{"compound": "Ag2HgSnTe2S2", "space_group": "C2", "method": "r²SCAN", "remark": "no self-trapped carrier was found", "self-trapping energy for holes [eV]": 0.00}
{"compound": "monoclinic Sn2(BF4)F3", "space_group": "P21/c, #14", "method": "r2SCAN+rVV10", "self-trapping energy for holes [eV]": 1.58, "energy of the self-trapped hole level above the valence band maximum [eV]": 3.46}
{"compound": "rhombohedral ScAlCO", "space_group": "R-3m, #166", "method": "r²SCAN", "remark": "no self-trapped carrier was found", "self-trapping energy for holes [eV]": 0.00}
{"compound": "cubic MgZn3S4", "space_group": "P-43m, #215", "method": "r2SCAN+rVV10", "remark": "no self-trapped carrier was found", "self-trapping energy for holes [eV]": 0.00}
{"compound": "SiS4O14", "space_group": "P21/c", "method": "r2SCAN+rVV10", "self-trapping energy for holes [eV]": 1.06, "energy of the self-trapped hole level above the valence band maximum [eV]": 2.62}
{"compound": "hexagonal La3CdAlS7", "space_group": "P63, #173", "method": "r²SCAN", "remark": "no self-trapped carrier was found", "self-trapping energy for holes [eV]": 0.00}
{"compound": "orthorhombic Zn2GaPN4", "space_group": "Pmn21, #31", "method": "r2SCAN+rVV10", "remark": "no self-trapped carrier was found", "self-trapping energy for holes [eV]": 0.00}
{"compound": "orthorhombic Mg2ZnO3", "space_group": "Immm, #71", "method": "r²SCAN", "self-trapping energy for holes [eV]": 0.42, "energy of the self-trapped hole level above the valence band maximum [eV]": 1.12}
{"compound": "monoclinic Cu2ZnSiTe2Se2", "space_group": "C2, #5", "method": "r2SCAN+rVV10", "remark": "no self-trapped carrier was found", "self-trapping energy for holes [eV]": 0.00}
{"compound": "orthorhombic carbon monoxide (CO)", "space_group": "Pnma, #62", "method": "r2SCAN+rVV10", "remark": "no self-trapped carrier was found", "self-trapping energy for holes [eV]": 0.00}
{"compound": "monoclinic PbB2Se4", "space_group": "P21/c, #14", "method": "r2SCAN+rVV10", "remark": "no self-trapped carrier was found", "self-trapping energy for holes [eV]": 0.00}
{"compound": "monoclinic Zn2GeSiN4", "space_group": "P21, #4", "method": "r²SCAN", "remark": "no self-trapped carrier was found", "self-trapping energy for holes [eV]": 0.00}
{"compound": "orthorhombic ZnSnAsP", "space_group": "I212121, #24", "method": "r²SCAN", "remark": "no self-trapped carrier was found", "self-trapping energy for holes [eV]": 0.00}
{"compound": "zincite (zinc oxide)", "method": "r²SCAN", "remark": "no self-trapped carrier was found", "self-trapping energy for holes [eV]": 0.00}
{"compound": "orthorhombic C2N2S", "space_group": "Cmce, #64", "method": "r2SCAN+rVV10", "remark": "no self-trapped carrier was found", "self-trapping energy for holes [eV]": 0.00}
{"compound": "orthorhombic BaYCuTe3", "space_group": "Cmcm, #63", "method": "r²SCAN", "remark": "no self-trapped carrier was found", "self-trapping energy for holes [eV]": 0.00}
{"compound": "Tl2SeO4", "space_group": "Pnma", "method": "r²SCAN", "self-trapping energy for holes [eV]": 0.897, "energy of the self-trapped hole level above the valence band maximum [eV]": 2.08}
{"compound": "rhombohedral SrZrN2", "space_group": "R-3m, #166", "method": "r²SCAN", "remark": "no self-trapped carrier was found", "self-trapping energy for holes [eV]": 0.00}
{"compound": "chalcopyrite copper aluminum ditelluride", "method": "r2SCAN+rVV10", "remark": "no self-trapped carrier was found", "self-trapping energy for holes [eV]": 0.00}
{"compound": "tetragonal ZnIn2GeN4", "space_group": "I-42m, #121", "method": "r²SCAN", "remark": "no self-trapped carrier was found", "self-trapping energy for holes [eV]": 0.00}
{"compound": "tetragonal MgCdSi2P4", "space_group": "I-4, #82", "method": "r²SCAN", "remark": "no self-trapped carrier was found", "self-trapping energy for holes [eV]": 0.00}
{"compound": "alpha-ZnP2", "space_group": "P43212", "method": "r²SCAN", "remark": "no self-trapped carrier was found", "self-trapping energy for holes [eV]": 0.00}
{"compound": "trigonal AlSiSe3", "space_group": "P-31m, #162", "method": "r2SCAN+rVV10", "remark": "no self-trapped carrier was found", "self-trapping energy for holes [eV]": 0.00}
{"compound": "orthorhombic red lead (Pb3O4)", "space_group": "Pbam, #55", "method": "r²SCAN", "remark": "no self-trapped carrier was found", "self-trapping energy for holes [eV]": 0.00}